amorphous InGaZnO4, nearest metal to an H on metal at interstitial H (charge -1) / LAK ΔSCF on r2SCAN geometries (remark: not checked against measurements; a learned potential made the glass; some sites include a lasting rearrangement of the glass; most sites probably have a lower form) / site-to-site variation (1σ) in the In 3d core-level shift across the 17 sites where the atom in question is In: 0.22 eV / site-to-site variation (1σ) in the Zn 2p core-level shift across the 31 sites where the atom in question is Zn: 0.25 eV
non-crystalline In–Ga–Zn oxide with [In]:[Ga]:[Zn] = 5:1:3, nearest metal to an H on metal at an O vacancy holding one H (charge -1; with two electrons trapped on metals) / HSE06 ΔSCF on r2SCAN geometries (remark: not checked against measurements; a learned potential made the glass; most sites may ionize in a larger cell; most sites are probably less stable than at charge +1) / site-to-site variation (1σ) in the In 3d core-level shift across the 5 sites where the atom in question is In: 0.25 eV / site-to-site variation (1σ) in the Zn 2p core-level shift across the 10 sites where the atom in question is Zn: 0.43 eV
amorphous indium zinc oxide with an atomic In:Zn ratio of 5:1, nearest metal to an H on metal at an O vacancy holding one H (charge +1) / LAK ΔSCF on r2SCAN geometries (remark: not checked against measurements; a learned potential made the glass; some sites include a lasting rearrangement of the glass) / site-to-site variation (1σ) in the In 3d core-level shift across the 14 sites where the atom in question is In: 0.23 eV / site-to-site variation (1σ) in the Zn 2p core-level shift across the 7 sites where the atom in question is Zn: 0.09 eV
amorphous indium zinc oxide with an atomic In:Zn ratio of 1:1, nearest metal to an H on metal at interstitial H (charge -1) / LAK ΔSCF on r2SCAN geometries (remark: not checked against measurements; a learned potential made the glass; some sites aren't minima in HSE06; some sites include a lasting rearrangement of the glass; most sites probably have a lower form) / site-to-site variation (1σ) in the In 3d core-level shift across the 11 sites where the atom in question is In: 0.28 eV
non-crystalline In–Ga–Zn oxide with [In]:[Ga]:[Zn] = 3:2:1, metal atom (of those within 4 Å) whose 1s level changes most at an O vacancy (charge +2) / HSE06 ΔSCF on r2SCAN geometries (remark: not checked against measurements; a learned potential made the glass; some sites aren't minima in HSE06; some sites include a lasting rearrangement of the glass) / site-to-site variation (1σ) in the In 3d core-level shift across the 18 sites where the atom in question is In: 0.19 eV